Computed values

r2SCAN predicts that GaN:Si (P6_3mc, N_Si = 6.1×10²⁰ cm⁻³, substitutional on 1.39% of the Ga sublattice) (neutral dopants in a periodic supercell, lattice constants fixed at the undoped r2SCAN values, 3m site symmetry) (remark: not checked against measurements) has a mean Si nearest-neighbour bond length of 1.779 Å, a shortest bond length around Si of 1.778 Å, a maximum nearest-neighbour distance of Si of 1.783 Å, an off-site displacement of the silicon atom of 0.00 Å and a mean radius R1 of the replaced atom's first coordination shell in the dopant-free host of 1.948 Å.

r2SCAN gives Si-substituted GaAs (F-43m, 3.12% Si occupancy on the As site, 6.9×10²⁰ cm⁻³) (neutral dopants in a periodic supercell, lattice constants fixed at the undoped r2SCAN values, -43m site symmetry) (remark: not checked against measurements) a mean Si nearest-neighbour bond length of 2.380 Å, an off-site displacement of the silicon atom of 0.00 Å and a mean radius R1 of the replaced atom's first coordination shell in the dopant-free host of 2.454 Å.

r2SCAN predicts that heavily doped InGaZnO4 (R3m) in which 1.4×10²¹ silicon atoms per cm³ replace 11.1% of the gallium atoms (crystal with Ga and Zn in separate layers, periodic array of neutral dopants, at the undoped r2SCAN lattice, site symmetry m) (remark: not checked against measurements; the cell's shape limits the site symmetry) has a mean Si nearest-neighbour bond length of 1.756 Å, a shortest bond length around Si of 1.713 Å, a maximum nearest-neighbour distance of Si of 1.835 Å, an off-site displacement of the silicon atom of 0.03 Å and a mean radius R1 of the replaced atom's first coordination shell in the dopant-free host of 1.932 Å.